Task: estimate the HSE result for substitutional tin on the cadmium site in CdIn2O4 (I41/amd) (sublattice concentration 1/4) (remark: doubtful: it includes the strain energy of another functional's geometry).
Answer: substitutional energy 0.77 eV

Task: estimate the PET-OMat-S (machine-learned potential) result for Ni substituting for Co (site 1 of 3) in RuCo5Al6 (C2/m) (1 in 15).
Answer: substitutional energy -0.08 eV

Q: What does r²SCAN give for Pt substituting for Si in Cr3Si (Pm-3n) (1 in 8)?
A: The substitutional energy is 1.59 eV.

Task: estimate the vdW-DF2 result for substitutional antimony on the sulfur site in Nb2W2STe7 (P3m1) (sublattice concentration 1/4) (remark: doubtful: it includes the strain energy of another functional's geometry).
Answer: substitutional energy 1.68 eV

Task: estimate the HSE result for Sr substituting for V in B2 VRu (Pm-3m) (1 in 16).
Answer: substitutional energy 3.36 eV

Q: What does SevenNet-l3i5 (machine-learned potential) give for substitutional aluminum on the gallium site (site 2 of 4) in In4Ga4SeTe7 (Pm) (sublattice concentration 1/8) (remark: doubtful: it includes the strain energy of another functional's geometry)?
A: The substitutional energy is -0.08 eV.

Task: estimate the MACE-MPA-0 (machine-learned potential) result for substitutional chlorine on the oxygen site in KTaO3 (Pm-3m) (sublattice concentration 1/24).
Answer: substitutional energy 3.08 eV

Task: estimate the HSE result for substitutional lead on the magnesium site in BaMg2Ge2 (I4/mmm) (sublattice concentration 1/10).
Answer: substitutional energy 1.19 eV

Task: estimate the r²SCAN result for P substituting for Se (site 3 of 5) in Ti3Se5 (P-1) (1 in 20).
Answer: substitutional energy 0.93 eV

Q: What does HSE give for substitutional gallium on the boron site (site 2 of 2) in LiZnBO3 (P-1) (sublattice concentration 1/8) (remark: doubtful: it includes the strain energy of another functional's geometry)?
A: The substitutional energy is 2.76 eV.

Q: What does r2SCAN+rVV10 give for substitutional scandium on the tantalum site in TaSi2 (P3112) (sublattice concentration 1/9) (remark: doubtful: it includes the strain energy of another functional's geometry)?
A: The substitutional energy is 0.18 eV.

Q: What does vdW-DF-cx give for substitutional tantalum on the tin site (site 1 of 2) in TiSn2PtSe8 (P3m1) (sublattice concentration 1/6) (remark: doubtful: it includes the strain energy of another functional's geometry)?
A: The substitutional energy is -1.09 eV.

Q: What does HSE give for substitutional aluminum on the nickel site in NiBiTe (Pmn21) (sublattice concentration 1/8)?
A: The substitutional energy is 0.31 eV.

Task: estimate the rev-vdW-DF2 result for substitutional aluminum on the tin site in Sr2CaSnTe4 (P2/m) (sublattice concentration 1/4) (remark: doubtful: it includes the strain energy of another functional's geometry).
Answer: substitutional energy 0.85 eV

Task: estimate the GGA-PBEsol result for substitutional vanadium on the niobium site in Zr4NbZn3 (P4/mmm) (sublattice concentration 1/4).
Answer: substitutional energy 0.25 eV

Q: What does r2SCAN+SOC give for substitutional germanium on the indium site in Pd3Cu3In2 (Pmmm) (sublattice concentration 1/8) (remark: doubtful: it includes the strain energy of another functional's geometry)?
A: The substitutional energy is 0.59 eV.